Calculated properties

1. Mo6SbS8 [R-3], structure optimized with r2SCAN: LAK average carrier speed at the Fermi level 1.90 ×10⁵ m/s
2. zirconium indium nitride Zr2InN [P6_3/mmc], structure optimized with r2SCAN: r2SCAN + SOC average carrier speed at the Fermi level 5.05 ×10⁵ m/s
3. Sr2Pd3P3 [Immm], r2SCAN structure, axes a < b < c: r²SCAN average carrier speed at the Fermi level 5.52 ×10⁵ m/s
4. B33 HfNi [Cmcm], after r2SCAN structural relaxation, unit cell with a < c < b: LAK average carrier speed at the Fermi level 4.27 ×10⁵ m/s
5. Zr5Sb3P [P63/mcm], r2SCAN structure: r2SCAN + SOC average carrier speed at the Fermi level 3.31 ×10⁵ m/s
6. ScAu2 [I4/mmm], r2SCAN structure: LAK average carrier speed at the Fermi level 7.10 ×10⁵ m/s
7. lutetium rhodium germanide Lu4Rh7Ge6 [Im-3m], structure optimized with r2SCAN: HSE average carrier speed at the Fermi level 4.45 ×10⁵ m/s
8. lanthanum iron phosphide LaFe4P12 [Im-3], structure optimized with r2SCAN: r2SCAN + SOC average carrier speed at the Fermi level 1.98 ×10⁵ m/s
9. lanthanum palladium antimonide LaPdSb [P6_3/mmc], structure optimized with r2SCAN: r2SCAN + SOC (remark: without dispersion, so weakly bound layers or chains may lie too far apart) average carrier speed at the Fermi level 3.82 ×10⁵ m/s
10. yttrium nickel phosphide YNi4P2 [P4_2/mnm], structure optimized with r2SCAN: r2SCAN + SOC average carrier speed at the Fermi level 2.39 ×10⁵ m/s
11. L12 Ag3In, structure optimized with r2SCAN: GGA-PBEsol average carrier speed at the Fermi level 13.0 ×10⁵ m/s
12. delta-ZrH2 [Fm-3m], r2SCAN structure: HSE (remark: the lattice has imaginary phonons at 295 K in one or more functionals) average carrier speed at the Fermi level 3.38 ×10⁵ m/s
13. rhodium monosilicide [Pnma], DFT-r2SCAN optimised structure, b_0 < a_0 < c_0: GGA-PBEsol average carrier speed at the Fermi level 3.45 ×10⁵ m/s
14. Ta2NiSe5 [Cmcm], r2SCAN structure, axes a < b < c: r²SCAN (remark: without dispersion, so weakly bound layers or chains may lie too far apart) average carrier speed at the Fermi level 2.85 ×10⁵ m/s
15. intermetallic In5Bi3 [I4/mcm], structure optimized with r2SCAN: LAK (remark: without dispersion, so weakly bound layers or chains may lie too far apart) average carrier speed at the Fermi level 6.49 ×10⁵ m/s
16. silver antimonide Ag3Sb [Pmmn], after r2SCAN structural relaxation, unit cell with a < c < b: LAK average carrier speed at the Fermi level 6.20 ×10⁵ m/s
17. SrZnSb2 [Pnma], r2SCAN structure, axes b < c < a: r²SCAN (remark: without dispersion, so weakly bound layers or chains may lie too far apart; its Fermi surface is small, so slight doping could change this greatly) average carrier speed at the Fermi level 4.14 ×10⁵ m/s
18. intermetallic Na2Tl [C222_1], after r2SCAN structural relaxation, unit cell with a < c < b: GGA-PBEsol average carrier speed at the Fermi level 3.22 ×10⁵ m/s
19. intermetallic Pd2Be [I4/mmm], structure optimized with r2SCAN: HSE average carrier speed at the Fermi level 11.5 ×10⁵ m/s
20. D023 Pd3Tl, structure optimized with r2SCAN: r2SCAN + SOC average carrier speed at the Fermi level 4.88 ×10⁵ m/s
21. intermetallic Ni2In3 [P-3m1], structure optimized with r2SCAN: HSE average carrier speed at the Fermi level 10.1 ×10⁵ m/s
22. Li2In [Cmcm], r2SCAN structure, axes c < a < b: GGA-PBEsol average carrier speed at the Fermi level 8.86 ×10⁵ m/s
23. Lu5Ir3 [P63/mcm], r2SCAN structure: r2SCAN + SOC average carrier speed at the Fermi level 3.03 ×10⁵ m/s
24. intermetallic CaCu2Sn2 [C2/m], r2SCAN-optimized geometry with lattice parameters b < c < a: GGA-PBEsol average carrier speed at the Fermi level 8.08 ×10⁵ m/s